Simulation summary

rock salt titanium(IV) carbide (space group Fm$\bar{3}$m, cubic), +2.4% (001) biaxial strain by PBEsol => D(E) averaged from about 0.2 eV below to about 0.2 eV above E$_F$ 0.153 states/eV per atom, avg. Fermi velocity v$_F$ 5.566 10⁵ m/s, direction-averaged Drude plasma frequency 3.535 eV, ab-plane unscreened plasma frequency 3.574 eV, c-axis Drude plasma frequency 3.455 eV, ρ$_{0λ}$ averaged over transport directions 24.15 10⁻¹⁶ Ω m²